First-principles data

Formula & System & Theory & Remark & Result \\
\hline
the reaction CH3CH2I* → CH2CH2I* + H* on Rh(111) precovered with 2.5 Me-amd per nm² & 1.57 nm² cell, Me-amd: N,N'-dimethylacetamidinate & rev-vdW-DF2 & this method missed its lab check on clean surfaces' barriers; a reactant or product has no intact minimum & transition-state energy relative to the adsorbed reactant 1.00 eV; apparent activation barrier, referenced to the gas-phase reactant -0.03 eV \\
*CHCHN → *C$_{2}$H$_{2}$ + *N on Ni$_{2}$Al$_{3}$(10$\bar{1}$1) (Al-terminated) & - & rev-vdW-DF2 & this method missed its lab check; the surface itself rearranges; a much lower path may exist & transition-state energy relative to the adsorbed reactant 1.22 eV \\
decomposition of surface-bound HCOOH to surface-bound COOH and H on Mo(110) with 5.3 coadsorbed I atoms per nm² & 1.12 nm² cell & optB88-vdW//rev-vdW-DF2 & the same calculation in rev-vdW-DF2 missed its lab check on clean surfaces' barriers; the barrier may be too high, as the path starts above the reactants' lowest state; the layer rearranges into a higher form than its reference, and a lower one may exist & transition-state energy relative to the adsorbed reactant 0.41 eV; reverse reaction barrier with respect to separately adsorbed products 0.92 eV; transition-state energy relative to that on the clean surface, both referenced to the gas phase 0.82 eV \\
the reaction Si2H6* → SiH3SiH2* + H* on Si-terminated tetragonal WSi2(112) precovered with 9.6 CO per nm² & 1.24 nm² cell & optB88-vdW//rev-vdW-DF2 & the same calculation in rev-vdW-DF2 missed its lab check on clean surfaces' barriers; the surface itself rearranges; the layer rearranges into a lower form than its reference; an adsorbed state may be short-lived; the layer has a lower arrangement that the search missed; counts from the reactant's rearranged layer; the search may have missed a lower arrangement of the layer; may include a further rebuilding of the surface; the layer is metastable; the top lies below the separated reactants or products & transition-state energy relative to the adsorbed reactant 0.99 eV \\